| compound | space group | case | functional | defect formation energy [eV] |
|---|---|---|---|---|
| Ti5Ru6Al | Immm | neutral H interstitial, 24-atom cell, from the pure elements | DFT (PBEsol) | 0.1 |